compound; space group; experimental value; theory; result
Ni3Ir; Pmm2; -; r2SCAN; "sizes of spin moments (with spin-orbit coupling, Ir) 0.60 μB; net spin moment (with spin-orbit coupling) 2.73 μB per formula unit"
Sr3FeSb2O9; C2/m; -; r2SCAN+U; states at Fermi level with spin-orbit coupling 0.06 per eV per atom
NdZnB5O10; P2_1/c; -; r2SCAN; "mean Bader charge (Nd) 2.33 e; mean Bader charge (Zn) 1.43 e; mean Bader charge (B) 2.43 e; mean Bader charge (O) -1.59 e"
Mg3NiCl8; R-3m; -; r2SCAN+U+rVV10; net magnetic moment 0.00 μB per atom
SrPtZnGe2; I-4m2; -; r2SCAN; "mean Bader basin volume (Sr) 18.1 Å³; mean Bader basin volume (Pt) 24.5 Å³; mean Bader basin volume (Zn) 14.9 Å³; mean Bader basin volume (Ge) 20.6 Å³"
Hf3Ni3As4; I-43d; -; r2SCAN; "electron density of states mass 1.0 m_e; effective density of conduction states at 300 K 2.5e+19 per cm³; distance to the next conduction band 0.00 eV; hole mass 2.4 m_e; hole density of states mass 11 m_e; effective density of valence states at 300 K 8.6e+20 per cm³"
K2Tl2IrO6; C2/m; -; r2SCAN; site moments (Ir) 0.51 μB
La8CuAl2; C2/m; -; r2SCAN; formation energy -0.20 eV per atom
Sb3SeBr4Cl3; P3m1; -; r2SCAN+rVV10; "band centre from the valence band top (filled shells, Br 4p) -2.19 eV; electrons per atom (filled shells, Cl 3p) 5.4; band centre from the valence band top (filled shells, Cl 3p) -2.82 eV"
Sr2GaRhO5; Cmc2_1; -; r2SCAN; "hole mass (along a) 2.7 m_e; hole mass (along c) 9.1 m_e; hole mass (along b) 18 m_e"
Cs3Cd2InBr8; P-3m1; -; r2SCAN+rVV10; mean electron effective mass 0.50 electron masses
CaPd5P2; Immm; -; r2SCAN; "nearest neighbours (Pd–P) 2.29 Å; nearest neighbours (Ca–P) 3.11 Å"
LaPtGe; P-6m2; -; r2SCAN; "nearest neighbours (Pt–Ge) 2.51 Å; nearest neighbours (La–Pt) 3.28 Å"
UPCl10; P-1; UPCl10 (phase not stated): refractive index 1.736 (at 589 nm, greatest principal value); r2SCAN+rVV10 shifted to the HSE06 gap; "refractive index at long wavelengths 1.78; electronic permittivity 3.16; refractive index at 589 nm 1.81; birefringence at long wavelengths 0.012; birefringence at 589 nm 0.013; Abbe number 35"
Ba3SrNb2O9; P6_3/mmc; -; r2SCAN; mean electron effective mass 1.90 electron masses
Fe7Co; R-3m; -; r2SCAN; "magnetisation 2.56 T; spin polarisation at Fermi level -61 %"